[PBEsol] Al₃AsSb₂ [#186]: bulk elastic modulus = 58 GPa
[PBEsol] AgAl5 [P-62m]: bulk elastic modulus = 84 GPa
[PBEsol] CdHg₃MgS₅ [#160]: bulk elastic modulus = 60 GPa
[PBEsol] GePPd₂Sr [#107]: bulk elastic modulus = 103 GPa
[PET-MAD-S 1.6 (machine-learned potential)] CdS₂Te₂Zn₃ [#38]: bulk elastic modulus = 54 GPa
[PET-OMAD-S (machine-learned potential)] Au₃PY [#107]: bulk elastic modulus = 120 GPa
[HSE06] AsIn₄NP₂ [#156]: bulk elastic modulus = 73 GPa
[HSE12] Nb₂Ni [#140]: bulk elastic modulus = 214 GPa
[SevenNet-0 (machine-learned potential)] BaSe₄TiZn [#125]: bulk elastic modulus = 21 GPa
[PBEsol] Ga₅InP₆ [#157]: bulk elastic modulus = 81 GPa
[MACE-MPA-0 (machine-learned potential)] Ti2TaW3 [P3m1]: bulk elastic modulus = 217 GPa
[MACE-MPA-0 (machine-learned potential)] Ga4B2PSb5 [P3m1]: bulk elastic modulus = 61 GPa
[PBEsol] Fe₂ILiO₆ [#146]: bulk elastic modulus = 81 GPa
[SevenNet-l3i5 (machine-learned potential)] AgNiPd₃ [#15]: bulk elastic modulus = 163 GPa
[SevenNet-l3i5 (machine-learned potential)] AsCa₂Ni₃ [#166]: bulk elastic modulus = 102 GPa
[SevenNet-l3i5 (machine-learned potential)] B₂CCuNiY [#119]: bulk elastic modulus = 158 GPa
[PBEsol] Ca₃Hf₂N₆Zr [#12]: bulk elastic modulus = 178 GPa
[PBEsol] Cu₂RuV [#123]: bulk elastic modulus = 222 GPa
[MACE-MPA-0 (machine-learned potential)] HgMn₃STe₃ [#5]: bulk elastic modulus = 38 GPa
[HSE06] La₄S₂SeSn [#119]: bulk elastic modulus = 69 GPa
[SevenNet-0 (machine-learned potential)] Hf2CSe [P63/mmc]: bulk elastic modulus = 149 GPa
[PBEsol] As₂HgSn [#122]: bulk elastic modulus = 55 GPa
[MACE-MPA-0 (machine-learned potential)] ordered Mg₀.₅Zn₀.₅Zr [#99]: bulk elastic modulus = 66 GPa
[WC] BaHIS [#186]: bulk elastic modulus = 20 GPa
[HSE06] LaMgZn₂ [#38]: bulk elastic modulus = 44 GPa
[r2SCAN] NiSiZr [#62]: bulk elastic modulus = 172 GPa
[LDA] Cd₃HgS₂Te₂ [#156]: bulk elastic modulus = 52 GPa
[MACE-MPA-0 (machine-learned potential)] Cu₇Pd [#225]: bulk elastic modulus = 137 GPa
[MACE-MPA-0 (machine-learned potential)] Ca2TlInBr5Cl [P1]: bulk elastic modulus = 18 GPa
[PBEsol] BaNiP₂V [#119]: bulk elastic modulus = 82 GPa
[PBEsol] Sr2LuPO6 [Fm-3m]: bulk elastic modulus = 178 GPa
[MACE-MPA-0 (machine-learned potential)] Ga₂OTi₆ [#225]: bulk elastic modulus = 153 GPa